Formula & Case & Method & Remark & Result \\
\hline
reaction MoHCp(CO)3* → MoH(cyclo[CCHCHCHCH])(CO)3* + H* on Mo(110) precovered with 1.7 (Cp) per nm² & 1.75 nm² cell & harmonic transition-state theory on RPBE//rev-vdW-DF2 & the barrier may be too high, as the path starts above the reactants' lowest state; may be too fast, as any rise to the separated fragments isn't counted & log10 of the reactive sticking coefficient at 300 °C, neglecting site blocking by the layer 0.0 \\
conversion of adsorbed dicarbonyl(cyclopentadienyl)ethylruthenium to Ru(CH3CH)Cp(CO)2* + H* on Ru(0001) precovered by 5.0 C2H5 per nm² & 1.59 nm² cell & harmonic transition-state theory on optB88-vdW//rev-vdW-DF2 & the same calculation in rev-vdW-DF2 missed its lab check on clean surfaces' barriers; the layer rearranges into a higher form than its reference, and a lower one may exist; the search may have missed a lower arrangement of the layer; any barrier to entering the layer is left out; may be too fast, as any rise to the separated fragments isn't counted & log10 of the reactive sticking coefficient at 300 °C, neglecting site blocking by the layer -1.2 \\
the reaction Rh(acac)(cod)* → Rh(acac)* + cod* on Rh(111) precovered with 11.4 Al per nm² & 1.57 nm² cell, acac: acetylacetonate, cod: 1,5-cyclooctadiene & harmonic transition-state theory on rev-vdW-DF2 & this method missed its lab check on clean surfaces' barriers; the layer has a lower arrangement that the search missed; the barrier may be far too high, as the path may not begin at the reactant's lowest pose; the saddle has no imaginary mode on a rigid slab; the surface itself rearranges; the search may have missed a lower arrangement of the layer; may be too fast, as any rise to the separated fragments isn't counted & log10 of the reaction probability per gas-surface collision at 300 °C 0.0 \\
the reaction Cu(hfac)(cod)* → Cu(cyclo[CCH2CH2CHCHCH2CH2CH])(hfac)* + H* on Al-terminated θ-CuAl2(001) & cod: 1,5-cyclooctadiene, hfac: hexafluoroacetylacetonate & harmonic transition-state theory on rev-vdW-DF2 & this method missed its lab check on barriers; a lower path, on which other bonds change too, may exist; it probably has a faster way to split & log10 of the reaction probability per gas-surface collision at 300 °C 0.0 \\
the reaction SiH3N(CH3)2* → N(CH3)2* + SiH3* on Si-terminated tetragonal WSi2(112) precovered with 18.5 W per nm² & 1.24 nm² cell & harmonic transition-state theory on RPBE//rev-vdW-DF2 & the barrier may be too high, as the path starts above the reactants' lowest state; the layer is metastable; may be too fast, as any rise to the separated fragments isn't counted; further bonds break past the saddle & log10 of the reaction probability per gas-surface collision at 300 °C 0.0 \\
reaction Ni(EtCp)2* → Ni(EtCp)* + (EtCp)* on Ni/Si-terminated NiSi(111) precovered with 5.2 Cl per nm² & 1.54 nm² cell & harmonic transition-state theory on r2SCAN+rVV10//rev-vdW-DF2 & the same calculation in rev-vdW-DF2 missed its lab check on clean surfaces' barriers; the layer rearranges into a higher form than its reference, and a lower one may exist; the search may have missed a lower arrangement of the layer; a lower path may have been missed; any barrier to entering the layer is left out; DFT didn't follow the whole path; the saddle is mainly another motion than the bond's breaking; may be too fast, as any rise to the separated fragments isn't counted & log10 of the reactive sticking coefficient at 300 °C, neglecting site blocking by the layer -6.1 \\
the reaction Ir(EtCp)(chd)* → Ir(cyclo[CH2CHCHCHCHCH])(EtCp)* + H* on Ir(211) precovered with 7.7 O per nm² & 1.82 nm² cell, chd: 1,3-cyclohexadiene & harmonic transition-state theory on rev-vdW-DF2 & this method missed its lab check on clean surfaces' barriers; a lower path may have been missed; may be too fast, as any rise to the separated fragments isn't counted & log10 of the reactive sticking coefficient at 300 °C, neglecting site blocking by the layer 0.0 \\
reaction MoH2Cp2* → MoH2(Cp)* + (Cp)* on Si-terminated tetragonal MoSi2(112) precovered with 19.4 Mo per nm² & 1.65 nm² cell & harmonic transition-state theory on RPBE//rev-vdW-DF2 & the surface itself rearranges; may be too fast, as any rise to the separated fragments isn't counted; DFT didn't follow the whole path & log10 of the reaction probability per gas-surface collision at 300 °C 0.0 \\